Simulation summary

r2SCAN+rVV10 predicts that a substrate-free ultrathin HfO2 film (polar orthorhombic Pmn21 parent phase, (100) orientation, 12 cation layers) (indices in the a, b, c = 3.4, 5.1, 3.8 Å setting, adsorbate-free) (remark: not checked against measurements) has a mean bond length of surface oxygen with 2 cation neighbours of 2.01 Å, an average Bader charge on surface O atoms bonded to 2 cations of -1.29 e, a mean bond length of surface oxygen with 3 cation neighbours of 2.14 Å and an average Bader charge on surface O atoms bonded to 3 cations of -1.33 e.
r2SCAN+rVV10 gives a free-standing (100) film of 6 cation layers cut from antipolar orthorhombic (Pbca) Hf0.5Zr0.5O2 (indexed on a 10.0 × 5.2 × 5.1 Å cell, Hf and Zr in alternate planes, in-plane lattice relaxed, with areas as cut, bare) (remark: not checked against measurements) a mean bond length of surface oxygen with 2 cation neighbours of 1.98 Å, an average Bader charge on surface O atoms bonded to 2 cations of -1.22 e, a mean bond length of surface oxygen with 4 cation neighbours of 2.22 Å and an average Bader charge on surface O atoms bonded to 4 cations of -1.37 e.
r2SCAN+rVV10 predicts that a vacuum-separated ZrO2 (101) slab containing 6 cation planes and constructed from the tetragonal structure (space group P42/nmc) (indices based on a 3.6 × 3.6 × 5.2 Å unit cell, 1×2 in-plane supercell, no adsorbates) (remark: not checked against measurements) has a mean bond length of surface oxygen with 2 cation neighbours of 2.07 Å, an average Bader charge on surface O atoms bonded to 2 cations of -1.30 e, a mean bond length of surface oxygen with 3 cation neighbours of 2.21 Å, an average Bader charge on surface O atoms bonded to 3 cations of -1.35 e, a mean bond length of surface oxygen with 4 cation neighbours of 2.22 Å and an average Bader charge on surface O atoms bonded to 4 cations of -1.34 e.
r2SCAN+rVV10 gives a free-standing (101)-cut membrane of rutile-structured GeO2 (P42/mnm) comprising 6 cationic layers (pristine surfaces, ε_biaxial = +2%) (remark: not checked against measurements) a mean bond length of surface oxygen with 2 cation neighbours of 1.77 Å, an average Bader charge on surface O atoms bonded to 2 cations of -1.18 e, a mean bond length of surface oxygen with 3 cation neighbours of 1.91 Å and an average Bader charge on surface O atoms bonded to 3 cations of -1.26 e.
r2SCAN+rVV10 predicts that a free-standing (100)-cut membrane of rutile-structured TiO2 (P42/mnm) comprising 6 cationic layers (in-plane lattice: relaxed, reference area: as cut, surfaces: bare) (remark: not checked against measurements) has a mean bond length of surface oxygen with 2 cation neighbours of 1.83 Å, an average Bader charge on surface O atoms bonded to 2 cations of -1.06 e, a mean bond length of surface oxygen with 3 cation neighbours of 1.98 Å and an average Bader charge on surface O atoms bonded to 3 cations of -1.20 e.
r2SCAN+rVV10 predicts that a free-standing (10-10) film of 4 cation layers cut from hexagonal (P-3m1) La2O3 (indices in the a, b, c = 3.9, 3.9, 6.1 Å setting, adsorbate-free) (remark: not checked against measurements; it may have no barrier to the lower form; only metastable) has an average bond length of 2-fold coordinated O at the surface with the higher vacuum level of 2.22 Å, an average Bader charge of 2-fold cation-coordinated oxygen at the higher-vacuum-level surface of -1.35 e, an average bond length of 4-fold coordinated O at the surface with the higher vacuum level of 2.47 Å and an average Bader charge of 4-fold cation-coordinated oxygen at the higher-vacuum-level surface of -1.39 e.
r2SCAN+rVV10 predicts that a free-standing (010) film of 12 cation layers cut from θ (C2/m) Al2O3 (indexed on a 11.8 × 2.9 × 5.6 Å cell, bare) (remark: not checked against measurements) has an average bond length of 2-fold coordinated O at the surface with the higher vacuum level of 1.70 Å, an average Bader charge of 2-fold cation-coordinated oxygen at the higher-vacuum-level surface of -1.63 e, an average bond length of 3-fold coordinated O at the surface with the higher vacuum level of 1.84 Å and an average Bader charge of 3-fold cation-coordinated oxygen at the higher-vacuum-level surface of -1.66 e.